In4AlP4Sb (space group Imm2, orthorhombic) by GGA-PBEsol (remark: doubtful: the gap is so narrow that the bands may be inverted) => hole conductivity effective mass (directional harmonic mean) 0.107 mₑ
TiTaZnC, (11-20) surface slab, thickness t ≈ 9 Å (ordered-cell indices), Hf substitution at the outermost Ti sites by BLYP => workfunction 2.98 eV
Y6Cu2Zn3Ag (space group I4mm) by GGA-PBEsol => S-wave velocity of the polycrystalline material 2.346 km s⁻¹, Debye temperature Θ_D from the average sound velocity 280.7 K
(110) TaMo2 surface (space group P4/mmm, tetragonal), 6.7-Å-thick slab by r²SCAN => workfunction 4.67 eV
(001) IrPt2B2 surface (space group C2/m, monoclinic), 10.8-Å-thick slab by SCAN+rVV10 => workfunction 5.17 eV
Rh6CoPt2 (space group C2/m) by GGA-PBEsol => E_f 0.00 eV/atom
Nb2GaC MAX phase (space group P63/mmc), Au substituting for Nb, 1 in 16 by TASK => near-Fermi-level density of states (DOS, window half-width ≈ 0.4 eV) 0.371 states/eV per atom
(010) Be2ZnTe3 surface (space group Cc, monoclinic), 18.3-Å-thick slab by HSE => ionization energy 5.64 eV